Calculated properties

potassium metaphosphate [P2₁/c] by r2SCAN => E above hull 0.0 meV/atom, atomisation energy per atom 5.00 eV atom⁻¹, calculated density 2.47 g cm⁻³ [measured: KPO3 (phase not stated): density = 2.392 g/cm³]
CuS₂O₇ [P1̄] by HSE06 => calculated minimum direct band gap 4.26 eV
Ac [Fm-3m] by r2SCAN => ε2^inter(0.5 eV) 38, ε2^inter(0.75 eV) 59, ε2^inter(1 eV) 53, ε2^inter(1.25 eV) 43, ε2^inter(1.5 eV) 24, ε2^inter(2 eV) 15
Ca₂Ag₃Sn₅ [Cmc2₁] by r2SCAN => ρλ product along the least favorable axis 41.7 ×10⁻¹⁶ Ω m²
CsLiOsCl₆ [P312] by r2SCAN+rVV10 shifted to the HSE06 gap => calculated absorption onset relative to the band gap 0.06 eV, photon energy hν at the 10 per micron onset of direct absorption 1.62 eV, α_dir(589 nm) 0.00 per μm, maximum theoretical PV efficiency for a 0.5-micrometer-thick absorber (direct absorption only) 11.1 %
BaAsF₅ [P1̄] by r2SCAN => As–F nearest-neighbor distance 1.78 Å, Ba–F nearest-neighbor distance 2.61 Å
Ba₄Si₃Br₂ [P2₁/c] by r2SCAN+rVV10 => bulk/shear modulus ratio 1.95, longitudinal acoustic velocity 3.55 km/s, shear wave velocity 1.96 km/s, vm 2.18 km/s, ΘD 205 K, glass limit of κ_lat 0.41 W/mK
BaAuPuS₃ [Cmcm] by r2SCAN => Au–S nearest-neighbor distance 2.46 Å, Pu–S nearest-neighbor distance 2.82 Å, Ba–S nearest-neighbor distance 3.12 Å
SrPb₃F₈ [I4/mmm] by r2SCAN => Sr–F nearest-neighbor distance 2.52 Å, Pb–F nearest-neighbor distance 2.56 Å
Mg2FeNbO6 [R3] by r2SCAN+U => E above hull 33 meV/atom, calculated density 4.60 g cm⁻³
Mo₃Rh₂N [P4₁32] by r2SCAN => absorption cross section per unit volume of a small sphere in water from 400 to 700 nm 7.7 μm²/μm³, absorption cross section per unit volume of a small sphere in water from 700 to 1350 nm 2.6 μm²/μm³
Ca2SbAs2 [P4/mbm] by r2SCAN+rVV10 => ħω_p 3.05 eV, √⟨v_F²⟩ 5.85 ×10⁵ m/s, ρ0λ product 34.2 ×10⁻¹⁶ Ω m², lowest Drude plasma frequency 2.24 eV, ħω_p (max) 4.23 eV, resistivity–mean free path product along the best axis 22.4 ×10⁻¹⁶ Ω m²